LDA run on ZnSe (Fm-3m), +1% biaxial strain in the (001) plane finished: density of states within about 0.2 eV of the Fermi level = 0.356 states/eV per atom, mean Fermi velocity = 5.089 10⁵ m/s, energy relative to the unstrained cell = 1.810 meV/atom, mean in-plane stress, positive in tension = 1.588 GPa
LDA run on IrRu2 (I4/mmm) finished: density of states within about 0.2 eV of the Fermi level = 0.955 states/eV per atom, mean Fermi velocity = 5.774 10⁵ m/s
GGA-PBEsol run on Li2ThGeSe3S (Pm) finished: energy of formation = -1.20 eV per atom
HISS+SOC run on Ti3Ir2Pt (P4/mmm), +2.4% biaxial strain in the (001) plane finished: calculated band gap = 0.00 eV